r2SCAN run on Ta5RhIr4 [P4/mmm] finished: calculated E_gap = 0.00 eV
HSE06 run on CoCaBaO4 [#11] finished: calculated E_gap = 3.25 eV
HSE06 run on Pu2AgLi3Se6 [#12] finished: calculated E_gap = 0.78 eV
r2SCAN run on LaY2Au3 [P4/mmm] finished: calculated E_gap = 0.00 eV
GW (G0W0 from r2SCAN) run on BeZnSe2 [#122] finished: calculated E_gap = 4.08 eV
HSE06 run on Cd4OF6 [#137] finished: calculated E_gap = 3.70 eV
r2SCAN run on Sc4InBiO [Cmcm] finished: calculated E_gap = 0.00 eV
HSE06 run on Ga3In2P3S3 [#25] finished: calculated E_gap = 2.16 eV
HSE06 run on Cs2NaGdBr6 [Fm-3m] finished: calculated E_gap = 5.26 eV
HSE06 run on KTcS2O8 [#148] finished: calculated E_gap = 2.38 eV
HSE06 run on Wadsley–Roth Nb9O25P [#82] finished: calculated E_gap = 3.69 eV
r2SCAN+rVV10 run on TcAg6Cl12 [#148] finished: calculated E_gap = 0.00 eV